DFT results

1. Y2O3 (space group Pccn), (010) surface, 18.2 Å film: PBE0@PBE calculated band gap 4.28 eV [expt.: bulk Y2O3 (Ia-3): band gap = 5.6 eV (approximate value)]
2. VHfSi₄(010) slab (space group Amm2, orthorhombic), 3.6 Å thick layer: r²SCAN work function 4.64 eV
3. NiFe₂O₃ (space group I4/mmm, tetragonal): PBE lattice constant a 2.978 Å, lattice constant c 13.02 Å, density 6.279 g/cm³, mean distance to the nearest neighbour 2.077 Å, shortest distance between two atoms 2.041 Å
4. CdCl₂ (space group R3̄m, rhombohedral), free-standing 2D crystal, 2L: revPBE+D3(BJ) electron affinity 4.03 eV